Calculated properties

When a surface Mo atom (bonded to 10 Mo, and to Mo and Cl of the adsorbate; level with the adsorbate-free surface's top heavy atom; one of 3 alike) beside the adsorbed product of the step MoCl4* → MoCl3* + Cl* (earlier: MoCl5 dissociates at its bond to Cl) on uncovered (110) face of molybdenum (surface coverage 0.89 nm⁻²) is calculated with r2SCAN+rVV10 (remark: the product may have lower forms), the shortest bond length Mo-Mo is 2.66 Å, the longest bond length Mo-Mo is 3.20 Å, the bond length Mo-Mo (to the adsorbate) is 2.51 Å and the bond length Mo-Cl (to the adsorbate) is 2.54 Å.